Simulation summary

We ran r2SCAN + T-matrix on Te on C's site in 4H-SiC [P63mc] (4H polytype, quasi-cubic (k) C site, charge +2) (remark: not checked against measurements; the defect's scattering is probably a little low; a weak resonance can come from the cell's size) and found that its resonance frequency for phonon scattering is 3.5 THz.